Formula, Symmetry, System, Theory, Remark, Result
trigonal Br₂GeLa₂, P3̄m1, -, rev-vdW-DF2, -, bulk modulus 26 GPa
trigonal MnO₂Pb₂SSeZn, P3m1, -, PBEsol, -, largest spin moment on one atom 4.226 μB
Mg3MoN4, Pmn21, +0.75% biaxial strain in the (010) plane, r2SCAN, -, "energy relative to the unstrained cell 0.804 meV/atom; mean in-plane stress, positive in tension 1.501 GPa"
Rh3Pd, Imm2, -, WC, doubtful: it includes the strain energy of another functional's geometry, formation energy 0.11 eV per atom
monoclinic C₁₀H₁₀Br₄N₂Pt, C2/m, -, rVV10, -, electron effective mass 2.78 electron masses
Ti2Sn2S7Se, P3m1, -, HISS, -, computed smallest direct gap 1.147 eV
rhombohedral Mo₃NbTi₂, R3̄m, -, r2SCAN, -, elastic constant C33 286.0 GPa; elastic constant C44 56.37 GPa; Poisson's ratio (Hill average) 0.346; longitudinal speed of sound in a polycrystal 5.985 km/s; transverse speed of sound in a polycrystal 2.905 km/s; elastic Debye temperature 376.4 K
yavapaiite-type GeO₈P₂Sr, C2/m, +2.4% equibiaxial strain in (001), DD-r2SCANH, -, onset of strong absorption (10 per μm) 9.226 eV; reflectance at 589 nm 4.808 %; refractive index at 589 nm 1.562; extinction coefficient at 589 nm 0.000; refractive index at 193 nm 1.650; extinction coefficient at 193 nm 0.000
monoclinic Mg₂Ni₂Si₃, C2/m, uniaxially strained by -1% along [100], PBEsol, -, "density of states within about 0.2 eV of the Fermi level 0.296 states/eV per atom; energy relative to the unstrained cell 0.836 meV/atom; uniaxial stress, positive in tension -1.864 GPa"
MgZnSi, P63/mmc, -, PET-OMat-S (machine-learned potential), -, formation energy 0.00 eV per atom
InNbF8, Amm2, -, HSE06+D3, -, volume 12.7 Å³ per atom
monoclinic Ca₂Sc₃Se₆, C2/m, -, LDA, -, density of states within about 0.4 eV of the Fermi level 0.361 states/eV per atom
MnPtNi4, Cmmm, -, PET-OMat-S (machine-learned potential), -, formation energy -0.14 eV per atom
tetragonal CeInLi₂, P4/mmm, ordered P4/mmm structure with 33% unlike-atom pairs, PBEsol, -, volume 20.3 Å³ per atom
hexagonal AsHInRb, P6₃mc, -, LDA, -, elastic Debye temperature 242.0 K
orthorhombic Mn₃Sn₂, Pnma, -2.25% equibiaxial strain in (001), PBEsol, -, computed band gap 0.00 eV